First-principles data

| Crystal | Case | Method | Remark | Log10 of the rate of crossing the barrier in s⁻¹ (from the gas at 1 Torr, per free site, 25 °C) | Log10 of the rate of crossing the barrier in s⁻¹ (from the gas at 1 Torr, per free site, 250 °C) | Log10 of the rate of crossing the barrier in s⁻¹ (from the gas at 1 Torr, per free site, 600 °C) |
|---|---|---|---|---|---|---|
| SiO2(101) (α-cristobalite, 4.9 Cl/nm²) | etch step (*O)SiCl3 + HCl(g) → *OH + SiCl4(g) (HCl breaking the last Si-O back bond; once the site has reacted with 2 HCl), 1.63 nm² cell | transition-state theory on RPBE//r2SCAN+rVV10 | r2SCAN+rVV10 missed its lab check on barriers | -33.0 | -18.0 | -9.9 |